Calculations on L12 MnNi$_3$ (Pm$\bar{3}$m, #221) with MACE-MPA-0 (machine-learned potential) yield a formation enthalpy of -0.1 eV atom⁻¹.